We ran LDA on W2S2TeSe (Imm2) (remark: doubtful: it includes the strain energy of another functional's geometry) and found that its ΔE$_{mix}$ vs. P$\bar{6}$m2 WSSe and P$\bar{6}$m2 WSTe is -1.019 meV atom⁻¹.